Within HSE06-D3(BJ)//r2SCAN+rVV10, the reaction H* → H(g) (desorption of a radical) at a surface N adatom on H-terminated GaN(0001)-(2×2) with N adatoms (1.05 nm² cell) (remark: not checked against measurements) is found to have a desorption energy of 4.96 eV.

The reaction H* → H(g) (desorption of a radical) at a surface C atom at a step's edge on 4H-SiC(0001) with bilayer steps and an adsorbed H layer (2.62 nm² cell) was studied in r2SCAN+rVV10 (remark: not checked against measurements), where its desorption energy equals 4.42 eV.

Within rev-vdW-DF2//r2SCAN+rVV10, the reaction CH3* → CH3(g) (desorption of a radical) at a surface P atom on H-passivated In$_{0.5}$Ga$_{0.5}$P(001)-2×2, except at the reaction site (one H on each dimer, a neighbouring P bears H, 1.28 nm² cell) (remark: not checked against measurements; one random arrangement of the alloy) is found to have a desorption energy of 3.12 eV.

Within rev-vdW-DF2//r2SCAN+rVV10, the reaction H* → H(g) (desorption of a radical) at a surface Ga atom on otherwise clean GaAs(111)A-2×2 (a neighbouring As bears nothing, 1.66 nm² cell) (remark: not checked against measurements) is found to have a desorption energy of 1.95 eV.